Computed values

## hydroxylated monoclinic HfO$_2$(001), with 7.6 bridging OH per nm², reaction O-H* + O-AlMe2* → (O)2AlMe* + CH4 (later ligand exchange; following O-H* + AlMe3 → O-AlMe2* + CH4; the grafted Al is bonded to two O and one OH of the surface), 1.06 nm² cell
r2SCAN+rVV10 results
remark: this method missed its lab check on barriers
activation barrier: 0.67 eV

## an O vacancy near the interface of orthorhombic HfO2(100) on amorphous Al2O3, 1.3 Å into the amorphous Al2O3 from interface 1, at a site bonded to 3 Al
hybrid DFT (HSE06) results
remark: one site in one model
net spin moment (charge state 0): 0.00 μB
shortest distance across the vacancy, Al-Al (charge state 0): 2.87 Å

## interstitial H in amorphous In-Ti oxide (In:Ti = 5:1)
DFT (r2SCAN) results
remark: a learned potential made the glass; not checked against measurements; the RPA puts such levels lower in energy; single trapped electrons weren't searched, and may be lower in hybrids; some of its traps are shallow in r2SCAN, and may ionise in a larger cell
standard deviation over sites of the transition level (+1/-1): 0.23 eV
standard deviation over sites of the transition level (+1/-1, after any downhill hop at each charge): 0.23 eV

## beta-trisilicon tetranitride, Hf–P defect pair (HfSi–PSi), in its lowest form at each charge
hybrid DFT (HSE06) results
remark: its two charges lie on unlike sites or axes; not checked against measurements
transition level above the valence band top at a hydrostatic volume change of -1.5% (+1/-1): 3.740 eV
transition level above the valence band top at a hydrostatic volume change of +1.5% (+1/-1): 3.647 eV
transition level above the valence band top at -2% biaxial strain in the (001) plane (+1/-1): 3.842 eV
transition level above the valence band top at +2% biaxial strain in the (001) plane (+1/-1): 3.509 eV
transition level above the valence band top at -1% strain under uniaxial stress along [100] in the most favourable orientation (+1/-1): 3.678 eV
transition level above the valence band top at +1% strain under uniaxial stress along [100] in the most favourable orientation (+1/-1): 3.592 eV